First-principles data

When O_i in ZnO (charge +1, spin 1/2, about C1 symmetry, nucleus: Zn with 4 O at 1.91 to 2.07 Å, 2.07 Å from the atom with the most spin, mean of 2 alike) is calculated with DD-PBE0 on HSE06 geometries (remark: the isotropic part lacks core polarization), the isotropic hyperfine coupling constant of ⁶⁷Zn is -7.08 MHz and the axial component (A∥ − A_iso)/2 of the ⁶⁷Zn hyperfine tensor is 1.51 MHz.